PBE predicts that CuMg2O3 in Immm has a V/N of 9.6 A^3/atom.
MACE-MPA-0 (machine-learned potential) gives Fe6CoPt5 in P4/mmm (remark: without LO-TO splitting) a highest optical phonon frequency at Γ of 241 cm^-1.
PBEsol gives LiPdPt6 in P4/mmm (-1% uniaxial strain along [001]) a V/N of 14.4 A^3/atom.
SevenNet-l3i5 (machine-learned potential) gives Mg2N2Sr in P4mm (-1.5% uniaxial strain along [100]) a V/N of 16.7 A^3/atom.